| Crystal | Space group | System | Method | Remark | Result |
|---|---|---|---|---|---|
| MoSi₂ | P6₂22, no. 180 | C40-type, [0001] tensile loading, transverse and shear stresses relaxed | DFT-PBEsol | treated as a metal, though r2SCAN gives it a small gap | true stress σ at a tensile strain of 1% 3.62 GPa; true stress σ at a tensile strain of 2.5% 8.56 GPa; true stress σ at a tensile strain of 5% 15.5 GPa; true stress σ at a tensile strain of 7.5% 21.1 GPa; true stress σ at a tensile strain of 10% 25.4 GPa; true stress σ at a tensile strain of 12.5% 28.7 GPa |
| BN | P6₃/mmc, no. 194 | layered hexagonal phase, uniaxial tensile stress along [21̄1̄0], transverse stresses relaxed | rev-vdW-DF2 | past the first instability in r2SCAN+rVV10 | true stress σ at a tensile strain of 37.5% 111.8 GPa |
| Ru | Fm-3m | in tension along [210], other stresses relaxed | DFT-r2SCAN | past the first instability in r2SCAN | true stress σ at a tensile strain of 7.5% 27.2 GPa; true stress σ at a tensile strain of 10% 33.5 GPa; true stress σ at a tensile strain of 12.5% 38.2 GPa; true stress σ at a tensile strain of 15% 41.2 GPa; true stress σ at a tensile strain of 16.1% 41.4 GPa; true stress σ at a tensile strain of 17.5% 41.0 GPa |
| Cu | Fm3̄m, no. 225 | ordered Os-for-Cu substitution (1 per 16 Cu sites), neutral Cu₁₅Os cell of space group Im-3m, uniaxial tension along [110], other stress components relaxed | DFT-r2SCAN | run without spin, though a magnetic state lies lower at the highest stress | true stress σ at a tensile strain of 10% 3.40 GPa |